## W3ZrO8 (P1)
r²SCAN results
average distance between W and its 7 nearest neighbours: 2.078 Å